Relaxed structures from a DFT study of interstitial As in Zn4SeS3 (P-43m)

They can include metastable forms and reference structures, such as a clean host or a free molecule. Learned potentials proposed many of the starting structures, and made any amorphous part.

A periodic cell (1 As, 18 S, 6 Se and 24 Zn atoms, charge +1), relaxed in DD-RSH-CAM:
49
Lattice="-5.4591 -5.4591 5.4591 -5.4591 5.4591 5.4591 -5.4591 0 -10.9182" pbc="T T T"
Zn -6.773 1.261 -6.849
S -8.226 -2.589 -5.414
Se -5.402 -0.06 -5.415
S -8.075 2.3 -5.198
Zn -9.563 -3.853 -3.951
Zn -6.868 -1.339 -3.99
Zn -9.607 1.209 -3.846
S -10.822 2.867 -2.767
S -5.487 -2.729 -2.721
S -2.753 0.064 -2.71
S -5.554 2.759 -2.734
S -11.043 -2.63 -2.628
S -8.213 -0.083 -2.576
Zn -4.088 -1.372 -1.466
Zn -6.89 -4.029 -1.386
Zn -6.897 1.428 -1.378
Zn -9.418 4.116 -1.377
Zn -9.576 -1.408 -1.268
Zn -12.197 1.705 -1.326
As -14.288 -0.354 -0.881
Se -5.511 -0.047 -0.064
S -8.232 -2.753 0.043
Se -10.985 0.068 -0.001
S -8.189 2.747 0.037
Zn -4.092 1.291 1.298
Zn -9.585 -4.025 1.437
Zn -12.408 -1.356 1.371
Zn -6.947 -1.34 1.376
Zn -9.563 1.429 1.4
Zn -6.902 4.117 1.438
S -5.681 2.457 2.601
S -5.521 -2.586 2.738
S -8.34 -0.058 2.719
S -2.71 -0.001 2.679
S -13.687 0.092 2.705
Zn -6.986 -3.872 3.988
Zn -9.656 -1.404 4.08
Zn -4.079 -1.314 4.07
Zn -7.052 1.265 4.078
Zn -4.163 2.952 4.13
S -8.191 2.806 5.395
Se -5.544 -5.169 5.463
S -8.289 -2.663 5.511
Se -10.967 0.04 5.502
Se -5.541 0.011 5.498
Zn -9.679 1.636 6.749
Zn -6.828 4.06 6.798
Zn -6.966 -1.348 6.911
S -8.108 0.463 8.047

A periodic cell (1 As, 18 S, 6 Se and 24 Zn atoms, net moment 1 μB), relaxed in DD-RSH-CAM:
49
Lattice="-5.4591 -5.4591 5.4591 -5.4591 5.4591 5.4591 -5.4591 0 -10.9182" pbc="T T T"
Zn -6.835 1.363 -6.924
Zn -9.5 4.049 -6.809
S -8.191 -2.521 -5.584
S -8.185 2.619 -5.517
Se -10.914 0.027 -5.446
Se -5.444 0.058 -5.425
Zn -9.722 -3.669 -4.211
Zn -6.835 -1.363 -4.036
Zn -9.501 1.385 -4.022
Zn -12.259 4.021 -4.002
S -11.019 -2.571 -2.675
S -5.251 -2.511 -2.709
S -8.169 -0.002 -2.695
S -2.526 -0.012 -2.691
S -5.237 2.498 -2.677
S -10.999 2.582 -2.671
Zn -9.512 -1.349 -1.354
Zn -6.815 1.353 -1.362
Zn -6.65 -3.673 -1.252
Zn -3.892 -1.274 -1.32
Zn -12.43 1.337 -1.303
Zn -9.776 3.777 -1.106
S -8.175 -2.619 0.104
Se -16.303 0.002 0.097
Se -10.943 -0.021 0.072
Se -5.414 -0.001 0.063
S -8.167 2.565 0.132
Zn -12.034 -1.8 1.274
Zn -9.311 -4.185 1.402
Zn -4.031 1.453 1.397
Zn -6.813 4.004 1.374
Zn -6.841 -1.329 1.497
Zn -9.551 1.33 1.536
S -13.279 1.127 2.326
S -2.685 0.032 2.648
S -5.439 -2.708 2.746
S -8.172 0.007 2.839
S -5.422 2.735 2.754
As -13.453 -0.911 2.986
Zn -4.074 -1.26 3.958
Zn -6.761 -4.039 4.13
Zn -9.511 -1.432 4.071
Zn -6.836 1.445 4.096
Se -10.948 0.016 5.403
S -8.149 -2.706 5.474
S -8.153 2.737 5.513
Zn -9.553 1.407 6.847
Zn -6.926 -1.294 6.868
S -8.274 0.02 8.215

A periodic cell (1 As, 18 S, 6 Se and 24 Zn atoms, charge -1), relaxed in DD-RSH-CAM:
49
Lattice="-5.4591 -5.4591 5.4591 -5.4591 5.4591 5.4591 -5.4591 0 -10.9182" pbc="T T T"
As -7.603 0.639 -8.581
Zn -6.741 1.565 -6.616
Zn -9.757 -1.792 -6.516
Se -10.803 0.079 -5.464
Se -5.407 0.013 -5.348
S -8.144 2.865 -5.332
S -8.156 -2.845 -5.23
Zn -12.161 3.918 -4.157
Zn -12.227 -1.312 -4.068
Zn -6.835 -1.387 -3.983
Zn -9.417 1.432 -4.008
Zn -9.6 -4.132 -3.905
S -13.556 0.074 -2.759
S -5.441 -2.727 -2.677
S -10.818 -2.572 -2.666
S -2.796 -0.026 -2.686
S -8.089 0.07 -2.67
S -10.83 2.709 -2.668
Zn -14.831 -1.39 -1.484
Zn -12.326 1.476 -1.361
Zn -6.845 -4.015 -1.327
Zn -4.041 -1.436 -1.324
Zn -9.432 -1.286 -1.337
Zn -6.756 1.438 -1.323
Zn -9.51 4.076 -1.332
Se -16.221 -0.062 -0.067
Se -10.893 0.068 0.04
S -8.123 2.784 0.028
S -8.157 -2.672 0.05
Se -5.372 0.039 0.067
Zn -4.003 1.677 1.295
Zn -9.484 1.485 1.398
Zn -6.843 4.169 1.423
Zn -9.477 -3.995 1.466
Zn -6.732 -1.428 1.464
Zn -12.279 -1.283 1.498
S -3.301 -1.25 2.495
S -8.126 0.047 2.618
S -5.433 2.837 2.695
S -5.652 -2.981 2.809
S -10.88 -2.655 2.772
S -13.637 0.024 2.859
Zn -6.739 1.356 3.923
Zn -9.489 -1.224 3.989
Zn -6.981 -4.213 4.23
S -8.118 -2.493 5.326
S -8.076 2.617 5.302
Se -10.864 0.078 5.494
Zn -9.442 1.528 6.892

A periodic cell (1 As, 18 S, 6 Se and 24 Zn atoms, charge -2, net moment 1 μB), relaxed in DD-RSH-CAM with forces of up to 0.20 eV/Å left:
49
Lattice="-5.4591 -5.4591 5.4591 -5.4591 5.4591 5.4591 -5.4591 0 -10.9182" pbc="T T T"
S -8.122 -0.252 -8.135
Zn -9.489 -1.526 -6.806
Zn -6.798 1.115 -6.676
Se -10.85 -0.005 -5.469
S -8.138 -2.802 -5.419
S -8.207 2.507 -5.296
Se -5.399 -0.273 -5.225
Zn -9.457 -4.267 -4.178
Zn -12.226 4.01 -4.113
Zn -6.909 -1.558 -3.885
Zn -9.499 1.289 -3.884
S -12.844 -2.573 -2.788
S -2.669 -0.095 -2.758
S -5.425 2.627 -2.787
S -10.872 2.71 -2.701
S -8.094 -0.025 -2.589
As -10.306 -3.281 -2.248
Zn -14.669 -1.559 -1.584
Zn -12.327 1.423 -1.454
Zn -7.031 -4.111 -1.373
Zn -4.073 -1.376 -1.401
Zn -9.473 4.031 -1.382
Zn -9.418 -1.373 -1.252
Zn -6.716 1.354 -1.31
Se -10.964 0.001 -0.002
S -8.15 2.662 -0.005
Se -5.243 0.082 0.118
S -8.051 -2.7 0.192
Zn -12.275 -1.578 1.337
Zn -9.439 -4.133 1.391
Zn -6.753 -1.257 1.447
Zn -9.576 1.429 1.383
Zn -6.796 3.98 1.38
Zn -3.595 1.593 1.565
S -13.532 -0.205 2.694
S -8.187 0.084 2.694
S -5.415 2.672 2.677
S -5.49 -2.68 2.751
S -10.931 2.625 2.865
Zn -9.601 -1.343 3.867
Zn -6.789 -4.145 4.003
Zn -6.787 1.416 4.03
S -8.237 -2.704 5.086
Se -5.357 5.292 5.302
Se -10.936 -0.019 5.419
S -8.144 2.751 5.377
Zn -7.219 -1.079 6.501
Zn -9.655 1.6 6.713
S -8.345 0.353 8.069

A periodic cell (1 As, 18 S, 6 Se and 24 Zn atoms, charge -3), relaxed in DD-RSH-CAM:
49
Lattice="-5.4591 -5.4591 5.4591 -5.4591 5.4591 5.4591 -5.4591 0 -10.9182" pbc="T T T"
S -8.066 -0.256 -8.128
Zn -9.421 -1.517 -6.793
Zn -6.544 1.184 -6.837
Se -10.83 0.011 -5.482
S -8.118 -2.833 -5.431
S -8.173 2.385 -5.414
Se -5.369 -0.279 -5.243
Zn -9.427 -4.356 -4.196
Zn -12.223 4.004 -4.124
Zn -6.906 -1.554 -3.893
Zn -9.458 1.295 -3.899
S -12.799 -2.645 -2.85
S -5.41 2.602 -2.765
S -2.705 -0.105 -2.717
S -10.881 2.676 -2.731
S -8.054 0.008 -2.582
S -5.562 -2.844 -2.527
As -9.826 -3.361 -2.126
Zn -14.609 -1.629 -1.635
Zn -7.503 -3.985 -1.502
Zn -12.348 1.394 -1.498
Zn -4.134 -1.396 -1.377
Zn -9.449 4.005 -1.42
Zn -6.717 1.382 -1.273
Zn -9.367 -1.295 -1.174
Se -10.99 0.013 0.004
S -8.182 2.648 0.039
Se -5.251 0.1 0.168
S -8.027 -2.518 0.415
Zn -12.223 -1.742 1.214
Zn -9.402 -4.107 1.384
Zn -9.647 1.462 1.438
Zn -6.816 4.017 1.375
Zn -3.608 1.572 1.539
Zn -6.724 -1.149 1.643
S -13.507 -0.442 2.532
S -5.434 2.686 2.663
S -5.451 -2.683 2.81
S -8.236 0.181 2.794
Zn -9.713 -1.259 3.9
Zn -6.83 -4.122 4.023
Zn -6.792 1.483 4.08
S -8.291 -2.64 5.057
Se -11.154 0.088 5.337
Se -5.365 5.269 5.26
S -8.196 2.749 5.424
Zn -7.168 -1.108 6.488
Zn -9.75 1.541 6.689
S -8.366 0.302 8.021

A periodic cell (18 S, 6 Se and 24 Zn atoms), relaxed in HSE06 with forces of up to 0.13 eV/Å left:
48
Lattice="-5.4591 -5.4591 5.4591 -5.4591 5.4591 5.4591 -5.4591 0 -10.9182" pbc="T T T"
Zn -9.524 -1.38 -6.85
Zn -6.864 1.419 -6.853
S -8.195 -2.714 -5.453
S -8.199 2.745 -5.451
Se -5.466 0.02 -5.449
Zn -9.531 -4.037 -4.05
Zn -6.868 -1.38 -4.052
Zn -9.526 1.416 -4.047
S -10.933 -2.711 -2.727
S -5.467 -2.71 -2.722
S -8.194 0.016 -2.719
S -2.734 0.014 -2.724
S -10.928 2.747 -2.724
Zn -6.867 -4.042 -1.392
Zn -14.982 -1.381 -1.393
Zn -9.536 -1.38 -1.398
Zn -4.064 -1.382 -1.393
Zn -12.325 1.416 -1.393
Zn -6.866 1.42 -1.39
Zn -9.531 4.077 -1.39
S -8.201 -2.709 0
Se -10.927 0.018 0.011
Se -5.466 0.016 0.005
S -8.198 2.748 0.009
Zn -9.524 -4.041 1.407
Zn -12.331 -1.38 1.407
Zn -6.868 -1.381 1.402
Zn -1.403 -1.378 1.403
Zn -9.529 1.419 1.408
Zn -4.061 1.416 1.405
Zn -6.862 4.077 1.405
S -10.929 -2.713 2.732
S -5.465 -2.706 2.736
S -13.661 0.02 2.74
S -8.195 0.017 2.734
S -2.735 0.014 2.736
S -5.46 2.749 2.734
Zn -6.863 -4.039 4.061
Zn -9.528 -1.382 4.06
Zn -6.864 1.422 4.06
Se -5.465 -5.439 5.461
S -8.194 -2.708 5.462
Se -10.922 0.014 5.463
Se -5.463 0.032 5.456
S -8.192 2.747 5.467
Zn -6.864 -1.375 6.861
Zn -9.531 1.423 6.861
S -8.198 0.021 8.189

A periodic cell (1 As, 18 S, 6 Se and 24 Zn atoms, net moment 1 μB), relaxed in HSE06:
49
Lattice="-5.4591 -5.4591 5.4591 -5.4591 5.4591 5.4591 -5.4591 0 -10.9182" pbc="T T T"
Zn -6.832 -1.354 -9.498
S -8.168 0.003 -8.153
Zn -9.514 -1.345 -6.812
Zn -6.811 1.353 -6.815
Zn -9.762 3.784 -6.583
Se -10.892 -5.407 -5.43
S -8.173 -2.618 -5.356
Se -10.94 -0.019 -5.386
Se -5.406 -0.003 -5.394
S -8.169 2.57 -5.327
Zn -12.047 -1.793 -4.19
Zn -9.318 -4.172 -4.053
Zn -6.838 -1.331 -3.964
Zn -9.546 1.335 -3.922
S -2.69 0.03 -2.804
S -10.706 -2.949 -2.683
S -5.435 -2.702 -2.711
S -10.72 2.94 -2.703
S -8.171 0.003 -2.625
As -13.466 -0.928 -2.497
Zn -4.069 -1.267 -1.49
Zn -9.508 -1.431 -1.388
Zn -6.839 1.443 -1.364
Zn -6.766 -4.034 -1.336
Zn -9.357 4.177 -1.326
Zn -12.114 1.779 -1.243
S -8.149 -2.707 0.018
Se -10.939 0.016 -0.045
Se -5.46 0.024 0.01
S -8.149 2.742 0.051
Zn -9.489 -4.005 1.4
Zn -12.274 -1.451 1.38
Zn -6.922 -1.3 1.41
Zn -9.546 1.412 1.392
Zn -4.045 1.38 1.432
Zn -6.802 4.027 1.457
S -10.882 -2.723 2.757
S -5.554 -2.578 2.779
S -13.456 -0.01 2.768
S -8.267 0.018 2.755
S -5.537 2.587 2.784
Zn -6.831 -4.099 3.993
Zn -9.495 -1.411 4.108
Zn -6.965 1.341 4.149
S -8.19 2.928 5.34
S -8.181 -2.85 5.397
Se -10.849 0.007 5.546
Zn -9.718 1.78 6.712
S -7.842 1.129 7.816

A periodic cell (1 As, 18 S, 6 Se and 24 Zn atoms, net moment 1 μB), relaxed in DD-RSH-CAM:
49
Lattice="-5.4591 -5.4591 5.4591 -5.4591 5.4591 5.4591 -5.4591 0 -10.9182" pbc="T T T"
Zn -6.835 -1.363 -9.495
S -8.169 -0.002 -8.154
Zn -9.512 -1.349 -6.813
Zn -6.815 1.353 -6.821
Zn -9.776 3.777 -6.565
Se -10.903 -5.401 -5.425
S -8.175 -2.619 -5.355
Se -10.943 -0.021 -5.387
Se -5.414 -0.001 -5.396
S -8.167 2.565 -5.327
Zn -12.034 -1.8 -4.185
Zn -9.311 -4.185 -4.058
Zn -6.841 -1.329 -3.962
Zn -9.551 1.33 -3.923
S -2.685 0.032 -2.811
S -10.696 -2.962 -2.677
S -5.439 -2.708 -2.713
S -10.71 2.948 -2.709
S -8.172 0.007 -2.62
As -13.453 -0.911 -2.473
Zn -4.074 -1.26 -1.501
Zn -9.511 -1.432 -1.388
Zn -6.836 1.445 -1.363
Zn -6.761 -4.039 -1.329
Zn -12.109 1.786 -1.252
Zn -9.351 4.186 -1.32
Se -10.948 0.016 -0.056
S -8.149 -2.706 0.015
Se -5.455 0.027 0.013
S -8.153 2.737 0.054
Zn -9.49 -4.006 1.397
Zn -12.272 -1.455 1.374
Zn -6.926 -1.294 1.409
Zn -9.553 1.407 1.388
Zn -4.042 1.385 1.437
Zn -6.8 4.021 1.458
S -10.881 -2.724 2.754
S -5.56 -2.571 2.784
S -13.444 -0.012 2.769
S -8.274 0.02 2.756
S -5.54 2.582 2.788
Zn -6.835 -4.096 3.994
Zn -9.5 -1.41 4.109
Zn -6.971 1.337 4.156
S -8.191 2.938 5.334
S -8.185 -2.841 5.401
Se -10.844 0.002 5.556
Zn -9.722 1.79 6.707
S -7.82 1.127 7.785

A periodic cell (1 As, 18 S, 6 Se and 24 Zn atoms, charge +2, atomic moments summing to 0.6 μB), relaxed in r2SCAN:
49
Lattice="-5.4591 -5.4591 5.4591 -5.4591 5.4591 5.4591 -5.4591 0 -10.9182" pbc="T T T"
Zn -6.878 1.326 -6.871
S -8.097 -2.55 -5.614
Se -5.384 -0.002 -5.494
S -8.199 2.627 -5.491
Zn -9.721 -2.894 -4.203
Zn -6.783 -1.325 -4.053
Zn -9.547 1.342 -4.07
As -10.112 -5.17 -3.314
S -5.409 2.633 -2.754
S -8.18 -0.005 -2.747
S -2.68 -0.048 -2.715
S -10.96 2.636 -2.737
S -11.161 -2.362 -2.592
Zn -6.84 -4.03 -1.415
Zn -4.065 -1.428 -1.425
Zn -12.363 1.294 -1.432
Zn -6.819 1.349 -1.41
Zn -9.471 -1.275 -1.302
Zn -9.558 3.784 -1.238
S -8.205 -2.754 -0.051
Se -5.451 -0.056 -0.024
Se -10.961 0.023 0.047
S -8.14 2.599 0.062
Zn -12.197 -1.622 1.272
Zn -4.08 1.385 1.327
Zn -9.435 -4.109 1.405
Zn -6.877 -1.421 1.35
Zn -6.845 4.029 1.383
Zn -9.523 1.351 1.453
S -2.683 0.01 2.604
S -5.477 -2.733 2.697
S -8.198 -0.065 2.702
S -10.935 2.721 2.696
S -5.456 2.68 2.684
S -13.503 -0.332 2.776
Zn -4.072 -1.311 3.885
Zn -3.966 3.911 3.947
Zn -6.9 -3.997 4.008
Zn -9.535 -1.432 4.008
Zn -6.877 1.355 3.978
S -8.204 -2.732 5.428
Se -10.961 -0.055 5.384
Se -5.458 -0.013 5.391
S -8.234 2.633 5.386
Se -5.436 5.281 5.357
Zn -7.04 -1.227 6.74
Zn -9.624 1.388 6.783
Zn -6.964 3.892 6.804
S -8.311 0.046 8.157

A periodic cell (1 As, 18 S, 6 Se and 24 Zn atoms, atomic moments summing to 0.5 μB), relaxed in r2SCAN:
49
Lattice="-5.4591 -5.4591 5.4591 -5.4591 5.4591 5.4591 -5.4591 0 -10.9182" pbc="T T T"
Se -5.521 -0.015 -10.853
As -8.008 0.927 -8.328
Zn -9.671 -1.792 -6.665
Zn -6.586 1.664 -6.617
Se -10.806 0.007 -5.556
S -8.147 -2.872 -5.352
Se -5.409 -0.025 -5.434
S -8.157 2.865 -5.391
Zn -6.84 -1.424 -4.061
Zn -9.386 1.361 -4.113
Zn -9.559 -4.093 -3.966
S -10.794 -2.559 -2.732
S -8.08 0.026 -2.75
S -2.808 -0.02 -2.732
S -10.8 2.591 -2.733
Zn -6.86 -4.033 -1.411
Zn -4.04 -1.445 -1.376
Zn -9.402 -1.296 -1.388
Zn -12.302 1.373 -1.413
Zn -6.785 1.41 -1.397
Zn -9.512 4.032 -1.42
S -8.162 -2.712 -0.014
Se -10.878 0.013 -0.004
Se -5.402 0.017 0.002
S -8.158 2.738 -0.033
Zn -4.203 1.793 1.147
Zn -9.506 1.451 1.349
Zn -9.5 -4.027 1.396
Zn -6.772 -1.448 1.395
Zn -6.93 4.144 1.357
Zn -12.291 -1.305 1.453
S -3.079 -1.147 2.393
S -8.142 0.012 2.571
S -5.583 -2.948 2.732
S -10.903 -2.7 2.699
S -10.901 2.727 2.72
S -5.534 2.884 2.696
S -13.663 0.007 2.78
Zn -9.514 -1.27 3.902
Zn -6.774 1.313 3.878
Zn -6.988 -4.15 4.103
S -8.154 -2.514 5.276
S -8.155 2.518 5.269
Se -10.935 -0.004 5.396
Zn -6.685 3.666 6.673
Zn -6.805 -1.316 6.807
Zn -9.523 1.36 6.807
S -8.178 0.006 8.167
Zn -9.529 -1.341 9.526
